Calculated properties

Q: What does HSE06 on r²SCAN geometries give for a Zn atom (neighbours O at 1.86, 1.92, 2.08 and 2.09 Å; nearest metal Zn at 2.89 Å; 2.42 Å from the defect) at interstitial H (charge +1; as a hydroxyl; nearest metals Zn at 2.4 Å, Zn at 2.4 Å, Zn at 2.4 Å, Ga at 2.4 Å and In at 2.7 Å) in amorphous InGaZnO4 of low density (5.53 g/cm³) (remark: such values missed their lab check; a learned potential made the glass)?
A: The nuclear quadrupole coupling constant C_Q of ⁶⁷Zn is -36.9 MHz and the asymmetry η_Q of the quadrupole coupling tensor is 0.20.